Compound & Space group & Case & Functional & Remark & Result \\
\hline
additional Ir atom in porous low-k organosilicate (SiCOH) containing two CH3 groups for every three Si & - & charge 0, mean over cells & r2SCAN+rVV10 on r2SCAN geometries & not checked against measurements; the glass is a bond-switching model; a saddle is unconfirmed & ΔE‡ for 10 Å migration from the lowest-energy site 2.04 eV \\
alpha-aluminum(III) oxide & - & Siᵢ, charge +2, no free-carrier scattering, 1e20 defects/cm³, averaged over directions & r2SCAN + T-matrix and Boltzmann transport & this method missed its lab check on dopants that give free carriers; the defect's scattering is probably a little low & phonon thermal conductivity at 300 K including only the defect's force-constant perturbation and not its mass 25.9 W m⁻¹ K⁻¹ \\
reaction AlCpI2* → AlI2* + (Cp)* on Al/Ir-terminated IrAl(110) & - & - & harmonic transition-state theory on RPBE//rev-vdW-DF2 & an adsorbate's ring lies on the surface, and has nearly left its metal; further bonds break past the saddle & log10 of the forward rate constant in s⁻¹ at 200 °C 5.9; log10 of the forward rate constant in s⁻¹ at 300 °C 7.2; log10 of the forward rate constant in s⁻¹ at 400 °C 8.1 \\
β-Si₃N₄(0001) (NH₂: 6.0/nm², NH: 6.0/nm²) & - & reaction Ta-N-H* + Si2Cl6 → Ta-N-Si(SiCl3)Cl2* + HCl (next cycle's ligand exchange; following N-H* + TaCl5 → N-TaCl4* + HCl and then N-TaCl4* + NH3 → N-TaCl3(NH2)* + HCl and then N-TaCl3(NH2)* + NH3 → N-TaCl2(NH2)2* + HCl and then N-TaCl2(NH2)2* + NH3 → N-TaCl(NH2)3* + HCl and then N-TaCl(NH2)3* + NH3 → N-Ta(NH2)4* + HCl; the grafted Ta is bonded to one NH of the surface; SiCl3 = trichlorosilyl), 1.50 nm² cell & r2SCAN+rVV10 & - & ΔE_ZPE for the forward barrier from the adsorbed state -0.05 eV; zero-point vibrational energy (ZPVE) correction to the transition state energy with respect to the isolated reactants 0.04 eV; ΔE_ZPE for reactant adsorption before reaction 0.08 eV \\
amorphous In-Zn oxide (In:Zn = 2:1) & - & In atom (bonded to 5 O; 2.67 Å from the defect) at interstitial H (charge -1; as a hydroxyl; nearest metals Zn at 2.5 Å, Zn at 2.6 Å, Zn at 2.6 Å, In at 2.7 Å and In at 2.8 Å) & LAK on r2SCAN geometries & such values missed their lab check, which had only other elements; a learned potential made the glass; it may ionize in a larger cell; metals trap two of the electrons, and in HSE06 such forms are almost never as stable as charge +1 & ¹¹⁵In quadrupolar coupling constant C_Q -123 MHz \\
amorphous Ga-Zn oxide (Ga:Zn = 1:2) & - & Zn atom (with a share of the trapped electrons; neighbours O at 1.88 and 1.99 Å; nearest metal Zn at 2.40 Å; 1.77 Å from the defect) at an O vacancy holding one H (charge -1; as H on metal; the missing O was bonded to 1 Ga and 3 Zn; nearest metals Zn at 1.8 Å, Zn at 1.9 Å, Zn at 1.9 Å, Ga at 2.3 Å and Zn at 3.2 Å) & HSE06 ΔSCF on r2SCAN geometries & not checked against measurements; a learned potential made the glass; metals trap two of the electrons, and in HSE06 such forms are almost never as stable as charge +1; without the cell's charged background, about 0.2 eV higher per unit of positive charge & Zn 2p chemical shift in binding energy, referenced to the average of all Zn sites in the defect-free film -0.10 eV \\
a-InGaZnO (In:Ga:Zn = 4:1:1) & - & O atom (bonded to 1 In, 1 Ga and 2 Zn; 2.78 Å from the defect) at interstitial H (charge -1; as H on metal; nearest metals Zn at 1.6 Å, In at 1.9 Å, Ga at 2.8 Å, In at 2.9 Å and Ga at 3.0 Å) & HSE06 on r2SCAN geometries & such values missed their lab check; a learned potential made the glass; usually not the lowest form at this charge; includes a lasting rearrangement of the glass & ¹⁷O C_Q 2.63 MHz \\
elemental silicon-I & - & Nb_Si & HSE06 & - & emission FWHM at 300 K for hole capture in charge state -1 0.19 eV \\
zinc blende boron monophosphide & F4̄3m & Li_B & r2SCAN & this charge state isn't settled & net atomic charge of Li from Bader analysis, defect charge state 0 0.79 e \\
orthorhombic hafnium(IV) oxide & Pca2₁ & N_O–Ta_Hf, charge +1, spin 1/2, on the O site with 3 Hf at a mean 2.10 Å, about C1 symmetry, nucleus: N with 1 Ta at 2.00 Å and 2 Hf at 2.25 to 2.26 Å, part of the defect and with the most spin & r2SCAN on HSE06 geometries & the electron may be partly the host's own; in a test radical the isotropic part was over 25% off the all-electron value & ¹⁴N isotropic hyperfine coupling constant 45.4 MHz; ¹⁴N anisotropic hyperfine constant b (A∥ = a + 2b) 36.9 MHz \\
a free-standing (101) film of 6 cation layers cut from tetragonal (P42/nmc) Hf0.5Zr0.5O2 & - & indexed on a 3.6 × 3.6 × 5.2 Å cell, Hf and Zr in alternate planes, bare, doped with 2 Sm for Hf and 1 O vacancy per 45 Å² cell, dopants in the outermost cation layer & one-shot HSE06 on r2SCAN+rVV10 orbitals and geometries & not checked against measurements; the doped film is only metastable & solution energy of Sm taking up bixbyite Sm₂O₃ and giving off monoclinic HfO₂ -1.043 eV per Sm \\
cubic Y2O3 & Ia-3 & interstitial H, net spin 0 μB at charge +1 and 1 μB at charge 0 & HSE06 & one charge is never the lowest (negative U); such values missed their lab check & Franck–Condon energy EFC in final charge state +1, from the ground-state geometry of initial charge state 0 1.36 eV; Huang–Rhys factor S for relaxation in charge state +1 from the geometry of charge state 0 36; effective vibrational energy ħΩ of the charge +1 state along the +1/0 configuration coordinate 33 meV; effective vibrational energy ħΩ of the charge 0 state along the +1/0 configuration coordinate 33 meV \\